{"compound": "Sn2SiC", "space_group": "P3m1", "method": "mBEEF", "D(E) averaged from about 0.2 eV below to about 0.2 eV above EF [states/eV per atom]": 0.105}